First-principles data

| formula | symmetry | theory | cell volume per atom [Å³ per atom] |
|---|---|---|---|
| InTaF8 | P21/c | r²SCAN+rVV10 | 14 |